Computed values

When an O atom (neighbours Zn at 1.92 Å (which has 4 O), In at 2.04 Å (4 O), In at 2.11 Å (5 O); 3.0 Å from the defect) at an O vacancy (charge 0; the missing O was bonded to 2 In and 1 Ga; nearest metals Ga at 1.6 Å, In at 1.8 Å, In at 2.4 Å, Ga at 3.4 Å and In at 3.6 Å) in amorphous InGaZnO4 of low density (4.75 g/cm³) (1 eV broadening, energy scale calibrated to ZnO's measured peak) is calculated with LAK with a full core hole on r²SCAN geometries (remark: such values missed their lab check; a learned potential made the glass), the O K-edge onset energy (σ = 0.25 Mb) is 531.08 eV, the O K-edge absorption centroid position in the 528–548 eV window is 538.12 eV, the O K-edge XANES peak energy (peak 1 of 3) is 533.8 eV, the energy of the 2nd of 3 maxima in the oxygen K-edge X-ray absorption spectrum is 538.4 eV and the O K-edge XAS peak energy E$_{peak}$ (3rd of 3) is 545.8 eV.
We ran HISS on a Si dangling bond (backed by three Si, a centre of the Pb family) near the interface of SiO2 on Si0.75Ge0.25(110) strained to Si (0.7 Å into the Si0.75Ge0.25 from interface 2, total charge 0, reaction: Si-H + H′2 → Si-H′ + HH′) (remark: one path at one site in one model; the same calculation in HSE06 missed its lab check) and found that its forward barrier height is 2.65 eV, its reverse reaction barrier is 2.65 eV and its energy of the final state relative to the initial state is 0.00 eV.